Calculations on a Zn atom (bonded to 4 O; to 5 O without the defect; 2.13 Å from the defect) at an O vacancy (charge +2; the missing O was bonded to 1 In, 1 Ga and 1 Zn; nearest metals Ga at 2.0 Å, Zn at 2.1 Å, In at 2.3 Å, Ga at 2.6 Å and Ga at 3.3 Å) in InGaZnO₄ in a low-density amorphous state at 5.53 g/cm³ with HSE06 on r2SCAN geometries (remark: such values missed their lab check; a learned potential made the glass; includes a lasting rearrangement of the glass) yield a ⁶⁷Zn quadrupole coupling constant (C_Q) of 18.2 MHz.